First-principles data

- Ba2Au3Ge in Pmm2, orthorhombic, neutral antisite Ge on the Au sublattice (Ge_Au) (next to 1 Au and 2 Ge), 24-atom supercell, elemental reference states: r²SCAN E_f 0.27 eV
- V6MnIn in Pm-3, cubic, neutral In-site vacancy (v_In), 32-atom supercell, elemental reference states: HSE (remark: doubtful: it includes the strain energy of another functional's geometry) E_f 3.24 eV
- Fr2Ag2HfSe4 in C2, monoclinic: r²SCAN length of lattice vector a 6.368 Å, length of lattice vector b 14.69 Å, cell length c 6.351 Å
- LaScP in I4/mmm, Zr substituting for Sc, 25% Zr: LDA+SOC DOS near EF (about ±0.4 eV) 1.218 states/eV per atom
- Cd4FeOTe3Se in P1, triclinic: GGA-PBEsol volume 27.0 Å³ per atom
- NbW8 in I4/mmm, tetragonal: PET-OMat-S (machine-learned potential) (remark: without LO-TO splitting) top zone-centre optical mode 247 cm^-1
- ordered Ge0.125Si0.875 in Pmn2_1, orthorhombic, substitutional Sn impurity at the Ge site (Sn_Ge), sublattice concentration 1/4: r²SCAN0 calculated widest band gap in the vicinity of the Fermi level 1.712 eV, calculated E_gap (HOMO-LUMO) 1.712 eV
- Bi3AsTe3 in P21/m: GGA-PBEsol B0 31 GPa
- CsH in P63/mmc, (10-10) surface, 14.9 Å film: r²SCAN γ_surf 0.19 J m⁻²
- InGa5N5Sb in P3m1, trigonal, substitutional P impurity at the N site (P_N) (site 3 of 5), sublattice concentration 1/15: SOGGA DOS near EF (about ±0.4 eV) 0.129 states/eV per atom
- Fe4Ni (10-11) in R-3m, rhombohedral, 6.3 Å thick layer: PBEsol+DMFT largest screened d-shell local moment in the paramagnetic phase 2.638 μB, maximum short-time (τ = 0) d-shell moment 2.812 μB
- InGaAlSb3 (110) in Amm2, orthorhombic, 8.2 Å thick layer: HSE (remark: doubtful: it includes the strain energy of another functional's geometry) γ_surf 0.35 J m⁻²